| crystal | symmetry | functional | result |
|---|---|---|---|
| IrHoGe<sub>2</sub> | Immm | GGA-PBEsol | fully quasi-harmonic average linear thermal expansivity at room temperature using the PBEsol functional 8.9 ppm/°C; degree of cancellation of the positive part of the thermal expansion by negative-γ phonon modes at room temperature with the PBEsol functional 1 % |
| tetragonal NaHoIn6 | P4/mmm, no. 123 | GGA-PBEsol | fully quasi-harmonic average linear thermal expansivity at room temperature using the PBEsol functional 30.9 ppm/°C; degree of cancellation of the positive part of the thermal expansion by negative-γ phonon modes at room temperature with the PBEsol functional 0.0 %; (∂T/∂P)_S at room temperature from PBEsol 13.1 K/GPa |